Simulation summary

With PET-OMat-S (machine-learned potential), we obtain for tetragonal Mn$_3$Rh$_3$Sn$_2$ (space group P4mm) an energy of formation of -0.14 eV/atom.
With r2SCAN, we obtain for monoclinic ordered PtGe$_{0.5}$Si$_{0.5}$ (space group Cm) (remark: doubtful: it includes the strain energy of another functional's geometry) an energy of formation of -0.56 eV/atom.
With LAK, we obtain for tetragonal ScTiN$_2$ (space group P4mm) (remark: doubtful: it includes the strain energy of another functional's geometry) an energy of formation of -1.94 eV/atom.
With PBE, we obtain for cubic VAg$_3$ (space group Pm$\bar{3}$m) an energy of formation of 0.33 eV/atom.
Calculations on Pb7SnS4Se4 (space group Cmmm) with PBEsol yield an energy of formation of -0.52 eV/atom.
With PBEsol, we obtain for orthorhombic Ba$_2$AuSbSe$_4$ (space group Pmmm) an energy of formation of -0.88 eV/atom.
Calculations on orthorhombic La$_2$Mn$_7$As$_4$ (space group Pmn2$_1$) with PBE yield an energy of formation of -0.40 eV/atom.
With PBE, we obtain for trigonal Al$_3$Sb$_2$As (space group P3m1) an energy of formation of -0.24 eV/atom.